First-principles data

According to r2SCAN+rVV10, triclinic TaCO4 in P1 has a magnetic moment per atom of 0.00 μB/atom.
At the r2SCAN+rVV10 level, monoclinic RuAu3P3 in P2_1/m shows a magnetic moment per atom of 0.00 μB/atom.
At the r2SCAN+rVV10 level, monoclinic Pb3ZrO5 in P2_1/c shows a magnetic moment per atom of 0.00 μB/atom.
According to r²SCAN, tetragonal Nb5Co3 in P4/mmm has a magnetic moment per atom of 0.58 μB/atom.